Calculated properties

a Si dangling bond (backed by three Si) with added SH near the interface of SiO2 on Si0.75Ge0.25(001) strained to Si, 0.8 Å into the Si0.75Ge0.25 from interface 2 by HISS (remark: one site in one model; shallow levels aren't counted; a lower structure may be missing; its depth differs with its charge) -> stable charge from the valence band maximum to the conduction band minimum of Si0.75Ge0.25 0.00 e